Computed values

GeSi2 (space group Imma) by the study of doping limits (r²SCAN, against HSE06's band edges) → p-type pinning energy relative to the VBM -1.50 eV, n-type doping limit below the conduction band minimum -0.90 eV
VO (space group Pmmn) by r²SCAN+U → energy by which FM order is favored over the best competing order -329 meV per magnetic atom
Y2CuAl (space group Amm2, orthorhombic) by r2SCAN → formation energy from the elements -0.31 eV/atom
Rb2PbTe2 (space group Ibam, orthorhombic), (011) surface plane by r2SCAN → surface formation energy 0.15 J/m2